Compound  Symmetry  System  Method  Result
YIn31Se32S16  Cm  -  HSEsol  computed band gap 2.32 eV
BiCuTe2  #62  V_Te^{0} center  r2SCAN+rVV10  change of the net moment by a vacancy 0.00 μB